DFT results

the gas-phase ligand exchange Rh(acac)(cod) + Zn(C2H5)2 → Rh(C2H5)(cod) + Zn(C2H5)(acac) (acac: acetylacetonate, cod: 1,5-cyclooctadiene) was studied in transition-state theory with Eckart tunneling on PW6B95-D3(BJ)//ωB97X-D3(BJ) (remark: not checked against measurements; part of the path wasn't followed, so the barrier may be higher), where its log10 of the bimolecular rate constant in cm³/(molecule·s) at 100 °C (high-pressure limit) equals -18.8, its log10 of the bimolecular rate constant in cm³/(molecule·s) at 200 °C (high-pressure limit) equals -18.3, its log10 of the bimolecular rate constant in cm³/(molecule·s) at 300 °C (high-pressure limit) equals -18.0 and its log10 of the bimolecular rate constant in cm³/(molecule·s) at 400 °C (high-pressure limit) equals -17.7.
Within transition-state theory with Eckart tunneling on CCSD(T)//ωB97X-D3(BJ), the gas-phase formation of NbClF4 and SiH2ClF from NbF5 and SiH2Cl2 via ligand exchange (remark: not checked against measurements; its basis overbinds saddles with such heavy atoms, so the barrier is probably too low) is found to have a log10 of the bimolecular rate constant in cm³/(molecule·s) at 100 °C (high-pressure limit) of -20.6, a log10 of the bimolecular rate constant in cm³/(molecule·s) at 200 °C (high-pressure limit) of -19.3, a log10 of the bimolecular rate constant in cm³/(molecule·s) at 300 °C (high-pressure limit) of -18.4 and a log10 of the bimolecular rate constant in cm³/(molecule·s) at 400 °C (high-pressure limit) of -17.8.
the gas-phase conversion of TiF4 to Ti(SiHCl2)F3 via silylation by SiH2Cl2 with release of HF was studied in transition-state theory with Eckart tunneling on r2SCAN-D4//ωB97X-D3(BJ) (remark: not checked against measurements), where its log10 of the bimolecular rate constant in cm³/(molecule·s) at 100 °C (high-pressure limit) equals -41.7, its log10 of the bimolecular rate constant in cm³/(molecule·s) at 200 °C (high-pressure limit) equals -35.7, its log10 of the bimolecular rate constant in cm³/(molecule·s) at 300 °C (high-pressure limit) equals -31.9 and its log10 of the bimolecular rate constant in cm³/(molecule·s) at 400 °C (high-pressure limit) equals -29.1.
the gas-phase formation of Hf(CH3)I3 and Al(CH3)2I from HfI4 and Al(CH3)3 via ligand exchange was studied in transition-state theory with Eckart tunneling on PW6B95-D3(BJ)//ωB97X-D3(BJ) (remark: not checked against measurements; a lower saddle may exist; one step's saddle wasn't found in DFT; overstated, as the saddle lies below the reactants), where its log10 of the bimolecular rate constant in cm³/(molecule·s) at 100 °C (high-pressure limit) equals -15.0, its log10 of the bimolecular rate constant in cm³/(molecule·s) at 200 °C (high-pressure limit) equals -14.9, its log10 of the bimolecular rate constant in cm³/(molecule·s) at 300 °C (high-pressure limit) equals -14.7 and its log10 of the bimolecular rate constant in cm³/(molecule·s) at 400 °C (high-pressure limit) equals -14.6.
the gas-phase oxidative addition Ru(cymene) + H2O → RuH(cymene)(OH) (cymene: p-cymene) was studied in transition-state theory with Eckart tunneling on r2SCAN-D4//ωB97X-D3(BJ) (ωB97X-V for some structures) (remark: the same calculation in ωB97M-V missed its lab check on rates; needs a change of spin, so may be far slower; may be far slower at low pressure), where its triplet-channel log₁₀[k∞(100 °C)/(cm³ molecule⁻¹ s⁻¹)] equals -12.8, its triplet-channel log₁₀[k∞(200 °C)/(cm³ molecule⁻¹ s⁻¹)] equals -12.9, its triplet-channel log₁₀[k∞(300 °C)/(cm³ molecule⁻¹ s⁻¹)] equals -13.0 and its triplet-channel log₁₀[k∞(400 °C)/(cm³ molecule⁻¹ s⁻¹)] equals -13.0.
Within transition-state theory with Eckart tunneling on r2SCAN-D4//ωB97X-D3(BJ), the gas-phase proton-transfer reaction ZrCl4 + HI → ZrCl3I + HCl (remark: the same calculation in ωB97M-V missed its lab check on rates) is found to have a log10 of the bimolecular rate constant in cm³/(molecule·s) at 100 °C (high-pressure limit) of -16.1, a log10 of the bimolecular rate constant in cm³/(molecule·s) at 200 °C (high-pressure limit) of -15.3, a log10 of the bimolecular rate constant in cm³/(molecule·s) at 300 °C (high-pressure limit) of -14.8 and a log10 of the bimolecular rate constant in cm³/(molecule·s) at 400 °C (high-pressure limit) of -14.4.
Within transition-state theory with Eckart tunneling on PW6B95-D3(BJ)//ωB97X-D3(BJ), the gas-phase reaction Hf(N(CH3)2)3Cp + Si(NH2)4 → Hf(NHSi(NH2)3)(N(CH3)2)2Cp + HN(CH3)2 (second reactant: a molecular model of an amino group; surface modeled: silicon nitride) (remark: not checked against measurements; another of the model's groups binds in the highest saddle, which may lie too low; overstated, as the saddle lies below the reactants) is found to have a log10 of the bimolecular rate constant in cm³/(molecule·s) at 100 °C (high-pressure limit) of -17.2, a log10 of the bimolecular rate constant in cm³/(molecule·s) at 200 °C (high-pressure limit) of -17.2, a log10 of the bimolecular rate constant in cm³/(molecule·s) at 300 °C (high-pressure limit) of -17.1 and a log10 of the bimolecular rate constant in cm³/(molecule·s) at 400 °C (high-pressure limit) of -17.1.
Within transition-state theory with Eckart tunneling on PBE0-D3(BJ)//ωB97X-D3(BJ), the gas-phase protolysis WCl6 + HN(CH3)2 → W(N(CH3)2)Cl5 + HCl (remark: the same calculation in ωB97M-V missed its lab check on rates) is found to have a log10 of the bimolecular rate constant in cm³/(molecule·s) at 100 °C (high-pressure limit) of -24.5, a log10 of the bimolecular rate constant in cm³/(molecule·s) at 200 °C (high-pressure limit) of -22.4, a log10 of the bimolecular rate constant in cm³/(molecule·s) at 300 °C (high-pressure limit) of -21.0 and a log10 of the bimolecular rate constant in cm³/(molecule·s) at 400 °C (high-pressure limit) of -20.0.
Within transition-state theory with Eckart tunneling on r2SCAN-D4//ωB97X-D3(BJ), the gas-phase reaction Ru(tmm)(CO)2 + Si(OH)(CH3)(OSiH3)2 → RuH(OSi(CH3)(OSiH3)2)(tmm)(CO)2 (second reactant: a molecular model of a silanol beside a methyl; surface modeled: a low-k organosilicate; tmm: trimethylenemethane) (remark: not checked against measurements; in ωB97M-V at 300 °C it's limited by the product's own Gibbs energy, so only an upper bound; the pair has a much lower bound form, so the molecule may stay on the site instead; a species has a lower, rearranged form; needs a change of spin, so may be far slower; a species is a high-lying triplet, not what would really form) is found to have a log10 of the singlet-channel high-pressure limiting rate coefficient in cm³ molecule⁻¹ s⁻¹ at 100 °C of -32.6, a log10 of the singlet-channel high-pressure limiting rate coefficient in cm³ molecule⁻¹ s⁻¹ at 200 °C of -28.9, a log10 of the singlet-channel high-pressure limiting rate coefficient in cm³ molecule⁻¹ s⁻¹ at 300 °C of -26.5 and a log10 of the singlet-channel high-pressure limiting rate coefficient in cm³ molecule⁻¹ s⁻¹ at 400 °C of -24.7.
the gas-phase reaction Hf(CH3O)3Cp + SiF(OH)(OSiH3)2 → Hf(OSiF(OSiH3)2)(CH3O)2Cp + CH3OH (second reactant: a molecular model of a silanol beside a fluoride; surface modeled: silica) was studied in transition-state theory with Eckart tunneling on PW6B95-D3(BJ)//ωB97X-D3(BJ) (remark: not checked against measurements; overstated, as the saddle lies below the reactants), where its log10 of the bimolecular rate constant in cm³/(molecule·s) at 100 °C (high-pressure limit) equals -12.7, its log10 of the bimolecular rate constant in cm³/(molecule·s) at 200 °C (high-pressure limit) equals -14.0, its log10 of the bimolecular rate constant in cm³/(molecule·s) at 300 °C (high-pressure limit) equals -14.7 and its log10 of the bimolecular rate constant in cm³/(molecule·s) at 400 °C (high-pressure limit) equals -15.3.
the gas-phase reaction MoO2Br2 + SiF(OH)(OSiH3)2 → MoO(OSiF(OSiH3)2)(OH)Br2 (second reactant: a molecular model of a silanol beside a fluoride; surface modeled: silica) was studied in transition-state theory with Eckart tunneling on PW6B95-D3(BJ)//ωB97X-D3(BJ) (remark: not checked against measurements), where its log10 of the bimolecular rate constant in cm³/(molecule·s) at 100 °C (high-pressure limit) equals -24.8, its log10 of the bimolecular rate constant in cm³/(molecule·s) at 200 °C (high-pressure limit) equals -23.4, its log10 of the bimolecular rate constant in cm³/(molecule·s) at 300 °C (high-pressure limit) equals -22.4 and its log10 of the bimolecular rate constant in cm³/(molecule·s) at 400 °C (high-pressure limit) equals -21.7.
Within transition-state theory with Eckart tunneling on ωB97M-V//ωB97X-D3(BJ), the gas-phase formation of NbHBr4 and SiH3SiH2Br from NbBr5 and Si2H6 via ligand exchange (remark: not checked against measurements) is found to have a log10 of the bimolecular rate constant in cm³/(molecule·s) at 100 °C (high-pressure limit) of -23.1, a log10 of the bimolecular rate constant in cm³/(molecule·s) at 200 °C (high-pressure limit) of -21.3, a log10 of the bimolecular rate constant in cm³/(molecule·s) at 300 °C (high-pressure limit) of -20.2 and a log10 of the bimolecular rate constant in cm³/(molecule·s) at 400 °C (high-pressure limit) of -19.3.
Within transition-state theory with Eckart tunneling on ωB97M-V//ωB97X-D3(BJ), the gas-phase reaction HfCl4 + Si(CH3)(OSiH3)3 → Hf(CH3)Cl3 + SiCl(OSiH3)3 (second reactant: a molecular model of a methyl; surface modeled: a low-k organosilicate) (remark: not checked against measurements; another of the model's groups binds in the highest saddle, which may lie too low) is found to have a log10 of the bimolecular rate constant in cm³/(molecule·s) at 100 °C (high-pressure limit) of -34.0, a log10 of the bimolecular rate constant in cm³/(molecule·s) at 200 °C (high-pressure limit) of -30.3, a log10 of the bimolecular rate constant in cm³/(molecule·s) at 300 °C (high-pressure limit) of -27.8 and a log10 of the bimolecular rate constant in cm³/(molecule·s) at 400 °C (high-pressure limit) of -26.0.
Within transition-state theory with Eckart tunneling on r2SCAN-D4//ωB97X-D3(BJ), the gas-phase oxidative addition Co(CO)3 + NH3 → CoH(NH2)(CO)3 (remark: the same calculation in ωB97M-V missed its lab check on rates; may be far slower at low pressure) is found to have a log10 of the bimolecular rate constant in cm³/(molecule·s) at 100 °C (high-pressure limit) of -21.2, a log10 of the bimolecular rate constant in cm³/(molecule·s) at 200 °C (high-pressure limit) of -19.4, a log10 of the bimolecular rate constant in cm³/(molecule·s) at 300 °C (high-pressure limit) of -18.2 and a log10 of the bimolecular rate constant in cm³/(molecule·s) at 400 °C (high-pressure limit) of -17.3.
Within transition-state theory with Eckart tunneling on PW6B95-D3(BJ)//ωB97X-D3(BJ), the oxidative addition Mo(CO)5(g) + SiH4(g) → MoH(SiH3)(CO)5(g) (remark: the same calculation in ωB97M-V missed its lab check on rates; a far lower saddle may exist; may be far slower at low pressure) is found to have a log10 of the bimolecular rate constant in cm³/(molecule·s) at 100 °C (high-pressure limit) of -18.8, a log10 of the bimolecular rate constant in cm³/(molecule·s) at 200 °C (high-pressure limit) of -17.5, a log10 of the bimolecular rate constant in cm³/(molecule·s) at 300 °C (high-pressure limit) of -16.6 and a log10 of the bimolecular rate constant in cm³/(molecule·s) at 400 °C (high-pressure limit) of -15.9.
the gas-phase abstraction pathway from MoO2Br2 + H to MoO2Br + HBr was studied in transition-state theory with Eckart tunneling on PBE0-D3(BJ)//ωB97X-D3(BJ) (remark: not checked against measurements; a far lower saddle may exist; another path may be far faster), where its log10 of the bimolecular rate constant in cm³/(molecule·s) at 100 °C (high-pressure limit) equals -13.9, its log10 of the bimolecular rate constant in cm³/(molecule·s) at 200 °C (high-pressure limit) equals -13.2, its log10 of the bimolecular rate constant in cm³/(molecule·s) at 300 °C (high-pressure limit) equals -12.8 and its log10 of the bimolecular rate constant in cm³/(molecule·s) at 400 °C (high-pressure limit) equals -12.4.
Within transition-state theory with Eckart tunneling on CCSD(T)//ωB97X-D3(BJ) (ωB97X-V for some structures), the gas-phase conversion of NiCl2 to Ni(SiH3)Cl via silylation by Si2H6 with release of SiH3Cl (remark: not checked against measurements; a large T1 diagnostic; its basis overbinds saddles with such heavy atoms, so the barrier is probably too low) is found to have a log10 of the bimolecular rate constant in cm³/(molecule·s) at 100 °C (high-pressure limit) of -20.4, a log10 of the bimolecular rate constant in cm³/(molecule·s) at 200 °C (high-pressure limit) of -18.9, a log10 of the bimolecular rate constant in cm³/(molecule·s) at 300 °C (high-pressure limit) of -17.9 and a log10 of the bimolecular rate constant in cm³/(molecule·s) at 400 °C (high-pressure limit) of -17.1.
Within transition-state theory with Eckart tunneling on ωB97M-V//ωB97X-D3(BJ), the gas-phase reaction Al(CH3)3 + SiH3OH → Al(OSiH3)(CH3)2 + CH4 (second reactant: a molecular model of a lone silanol, in its smallest model; surface modeled: silica) (remark: not checked against measurements; overstated, as the saddle lies below the reactants) is found to have a log10 of the bimolecular rate constant in cm³/(molecule·s) at 100 °C (high-pressure limit) of -11.6, a log10 of the bimolecular rate constant in cm³/(molecule·s) at 200 °C (high-pressure limit) of -12.2, a log10 of the bimolecular rate constant in cm³/(molecule·s) at 300 °C (high-pressure limit) of -12.5 and a log10 of the bimolecular rate constant in cm³/(molecule·s) at 400 °C (high-pressure limit) of -12.7.
Within transition-state theory with Eckart tunneling on r2SCAN-D4//ωB97X-D3(BJ), the gas-phase silylation MoF5 + Si2H6 → Mo(SiH3)F4 + SiH3F (remark: not checked against measurements; part of the path wasn't followed, so the barrier may be higher) is found to have a log10 of the bimolecular rate constant in cm³/(molecule·s) at 100 °C (high-pressure limit) of -19.2, a log10 of the bimolecular rate constant in cm³/(molecule·s) at 200 °C (high-pressure limit) of -18.3, a log10 of the bimolecular rate constant in cm³/(molecule·s) at 300 °C (high-pressure limit) of -17.8 and a log10 of the bimolecular rate constant in cm³/(molecule·s) at 400 °C (high-pressure limit) of -17.3.
the gas-phase reaction Hf(N(CH3)2)3Cp + SiH3NHSiH3 → Hf(N(SiH3)2)(N(CH3)2)2Cp + HN(CH3)2 (second reactant: a molecular model of an imide bridge; surface modeled: silicon nitride) was studied in transition-state theory with Eckart tunneling on r2SCAN-D4//ωB97X-D3(BJ) (remark: not checked against measurements), where its log10 of the bimolecular rate constant in cm³/(molecule·s) at 100 °C (high-pressure limit) equals -19.6, its log10 of the bimolecular rate constant in cm³/(molecule·s) at 200 °C (high-pressure limit) equals -19.2, its log10 of the bimolecular rate constant in cm³/(molecule·s) at 300 °C (high-pressure limit) equals -18.8 and its log10 of the bimolecular rate constant in cm³/(molecule·s) at 400 °C (high-pressure limit) equals -18.5.
the gas-phase silylation GeH4 + SiH4 → GeH3SiH3 + H2 was studied in transition-state theory with Eckart tunneling on CCSD(T)//ωB97X-D3(BJ) (remark: not checked against measurements; its basis overbinds saddles with such heavy atoms, so the barrier is probably too low), where its log10 of the bimolecular rate constant in cm³/(molecule·s) at 100 °C (high-pressure limit) equals -52.4, its log10 of the bimolecular rate constant in cm³/(molecule·s) at 200 °C (high-pressure limit) equals -44.0, its log10 of the bimolecular rate constant in cm³/(molecule·s) at 300 °C (high-pressure limit) equals -38.3 and its log10 of the bimolecular rate constant in cm³/(molecule·s) at 400 °C (high-pressure limit) equals -34.2.
Within transition-state theory with Eckart tunneling on r2SCAN-D4//ωB97X-D3(BJ), the gas-phase formation of GaH(CH3)2 and CH3SiH2SiH3 from Ga(CH3)3 and Si2H6 via ligand exchange (remark: not checked against measurements) is found to have a log10 of the bimolecular rate constant in cm³/(molecule·s) at 100 °C (high-pressure limit) of -28.9, a log10 of the bimolecular rate constant in cm³/(molecule·s) at 200 °C (high-pressure limit) of -25.9, a log10 of the bimolecular rate constant in cm³/(molecule·s) at 300 °C (high-pressure limit) of -23.9 and a log10 of the bimolecular rate constant in cm³/(molecule·s) at 400 °C (high-pressure limit) of -22.4.
Within transition-state theory with Eckart tunneling on PW6B95-D3(BJ)//ωB97X-D3(BJ), the oxidative addition Ni(CO)3(g) + HI(g) → NiHI(CO)3(g) (remark: the same calculation in ωB97M-V missed its lab check on rates; one step's saddle wasn't found in DFT; may be far slower at low pressure) is found to have a log10 of the bimolecular rate constant in cm³/(molecule·s) at 100 °C (high-pressure limit) of -15.4, a log10 of the bimolecular rate constant in cm³/(molecule·s) at 200 °C (high-pressure limit) of -14.9, a log10 of the bimolecular rate constant in cm³/(molecule·s) at 300 °C (high-pressure limit) of -14.6 and a log10 of the bimolecular rate constant in cm³/(molecule·s) at 400 °C (high-pressure limit) of -14.4.
the oxidative addition Pt(CH2CHCH2)2(g) + HI(g) → PtH(CH2CHCH2)2I(g) was studied in transition-state theory with Eckart tunneling on ωB97M-V//ωB97X-D3(BJ) (remark: this method missed its lab check on rates; may be far slower at low pressure), where its log10 of the bimolecular rate constant in cm³/(molecule·s) at 100 °C (high-pressure limit) equals -17.8, its log10 of the bimolecular rate constant in cm³/(molecule·s) at 200 °C (high-pressure limit) equals -16.8, its log10 of the bimolecular rate constant in cm³/(molecule·s) at 300 °C (high-pressure limit) equals -16.2 and its log10 of the bimolecular rate constant in cm³/(molecule·s) at 400 °C (high-pressure limit) equals -15.7.
the gas-phase silylation SiH(N(CH3)2)3 + SiH4 → CH3N(CH3)Si(N(CH3)2)(SiH3)N(CH3)CH3 + H2 was studied in transition-state theory with Eckart tunneling on ωB97M-V//ωB97X-D3(BJ) (remark: not checked against measurements), where its log10 of the bimolecular rate constant in cm³/(molecule·s) at 100 °C (high-pressure limit) equals -53.6, its log10 of the bimolecular rate constant in cm³/(molecule·s) at 200 °C (high-pressure limit) equals -45.4, its log10 of the bimolecular rate constant in cm³/(molecule·s) at 300 °C (high-pressure limit) equals -39.9 and its log10 of the bimolecular rate constant in cm³/(molecule·s) at 400 °C (high-pressure limit) equals -35.9.
the gas-phase reaction HfI4 + Si(OH)3(Si(OH)3) → Hf(Si(OH)3)I3 + SiI(OH)3 (second reactant: a molecular model of an oxygen vacancy, which is an Si-Si bond; surface modeled: silica) was studied in transition-state theory with Eckart tunneling on PBE0-D3(BJ)//ωB97X-D3(BJ) (remark: not checked against measurements; the pair has a much lower bound form, so the molecule may stay on the site instead; another of the model's groups binds in the highest saddle, which may lie too low), where its log10 of the bimolecular rate constant in cm³/(molecule·s) at 100 °C (high-pressure limit) equals -24.7, its log10 of the bimolecular rate constant in cm³/(molecule·s) at 200 °C (high-pressure limit) equals -23.0, its log10 of the bimolecular rate constant in cm³/(molecule·s) at 300 °C (high-pressure limit) equals -21.8 and its log10 of the bimolecular rate constant in cm³/(molecule·s) at 400 °C (high-pressure limit) equals -20.9.
Within transition-state theory with Eckart tunneling on r2SCAN-D4//ωB97X-D3(BJ), the gas-phase reaction HfCl4 + HOSiH2OSiH2OH → Hf(OSiH2OSiH2OH)Cl3 + HCl (second reactant: a molecular model of a pair of neighbouring silanols; surface modeled: silica) (remark: not checked against measurements; a proton relay through the neighboring OH wasn't searched, and can be far lower; another of the model's groups binds in the highest saddle, which may lie too low; overstated, as the saddle lies below the reactants) is found to have a log10 of the bimolecular rate constant in cm³/(molecule·s) at 100 °C (high-pressure limit) of -9.6, a log10 of the bimolecular rate constant in cm³/(molecule·s) at 200 °C (high-pressure limit) of -9.8, a log10 of the bimolecular rate constant in cm³/(molecule·s) at 300 °C (high-pressure limit) of -10.6 and a log10 of the bimolecular rate constant in cm³/(molecule·s) at 400 °C (high-pressure limit) of -11.4.
the gas-phase reaction Hf(MeCp)2(CH3)2 + B(OH)(OSiH3)2 → Hf(OB(OSiH3)2)(MeCp)2(CH3) + CH4 (second reactant: a molecular model of boron's hydroxyl; surface modeled: silica) was studied in transition-state theory with Eckart tunneling on PBE0-D3(BJ)//ωB97X-D3(BJ) (remark: not checked against measurements), where its log10 of the bimolecular rate constant in cm³/(molecule·s) at 100 °C (high-pressure limit) equals -20.4, its log10 of the bimolecular rate constant in cm³/(molecule·s) at 200 °C (high-pressure limit) equals -19.8, its log10 of the bimolecular rate constant in cm³/(molecule·s) at 300 °C (high-pressure limit) equals -19.4 and its log10 of the bimolecular rate constant in cm³/(molecule·s) at 400 °C (high-pressure limit) equals -19.2.
the gas-phase protolysis Pt(MeCp)(CH3)3 + HCOOH → Pt(HCOO)(CH3)3 + MeCpH (MeCpH: 1-methylcyclopentadiene) was studied in transition-state theory with Eckart tunneling on PBE0-D3(BJ)//ωB97X-D3(BJ) (remark: the same calculation in ωB97M-V missed its lab check on rates), where its log10 of the bimolecular rate constant in cm³/(molecule·s) at 100 °C (high-pressure limit) equals -24.2, its log10 of the bimolecular rate constant in cm³/(molecule·s) at 200 °C (high-pressure limit) equals -22.3, its log10 of the bimolecular rate constant in cm³/(molecule·s) at 300 °C (high-pressure limit) equals -21.1 and its log10 of the bimolecular rate constant in cm³/(molecule·s) at 400 °C (high-pressure limit) equals -20.2.
the gas-phase proton-transfer reaction CrO2Cl2 + HCOOH → CrO2(HCOO)Cl + HCl was studied in transition-state theory with Eckart tunneling on CCSD(T)//ωB97X-D3(BJ) (remark: the same calculation in ωB97M-V missed its lab check on rates; its basis overbinds saddles with such heavy atoms, so the barrier is probably too low), where its log10 of the bimolecular rate constant in cm³/(molecule·s) at 100 °C (high-pressure limit) equals -22.6, its log10 of the bimolecular rate constant in cm³/(molecule·s) at 200 °C (high-pressure limit) equals -21.0, its log10 of the bimolecular rate constant in cm³/(molecule·s) at 300 °C (high-pressure limit) equals -19.8 and its log10 of the bimolecular rate constant in cm³/(molecule·s) at 400 °C (high-pressure limit) equals -19.0.
Within transition-state theory with Eckart tunneling on r2SCAN-D4//ωB97X-D3(BJ), the gas-phase proton-transfer reaction SiF4 + HCl → SiClF3 + HF (remark: the same calculation in ωB97M-V missed its lab check on rates) is found to have a log10 of the bimolecular rate constant in cm³/(molecule·s) at 100 °C (high-pressure limit) of -32.3, a log10 of the bimolecular rate constant in cm³/(molecule·s) at 200 °C (high-pressure limit) of -28.2, a log10 of the bimolecular rate constant in cm³/(molecule·s) at 300 °C (high-pressure limit) of -25.4 and a log10 of the bimolecular rate constant in cm³/(molecule·s) at 400 °C (high-pressure limit) of -23.4.
the gas-phase formation of AlH(CH3)I and SiH2ICH3 from AlH(CH3)2 and SiH2I2 via ligand exchange was studied in transition-state theory with Eckart tunneling on ωB97M-V//ωB97X-D3(BJ) (remark: not checked against measurements), where its log10 of the bimolecular rate constant in cm³/(molecule·s) at 100 °C (high-pressure limit) equals -26.6, its log10 of the bimolecular rate constant in cm³/(molecule·s) at 200 °C (high-pressure limit) equals -24.2, its log10 of the bimolecular rate constant in cm³/(molecule·s) at 300 °C (high-pressure limit) equals -22.6 and its log10 of the bimolecular rate constant in cm³/(molecule·s) at 400 °C (high-pressure limit) equals -21.5.